Computed values

Tl6AsPO8 [P3] | HSE06 hybrid DFT | average volume per atom: 23 A^3/atom
ordered Ta1.5Nb1.5Co2Cu [I4/mmm] | HSE06 hybrid DFT (remark: doubtful: the cells may differ in a second way, such as a distortion that only some of them made, so their differences needn't come from the stated change) | average volume per atom: 14 A^3/atom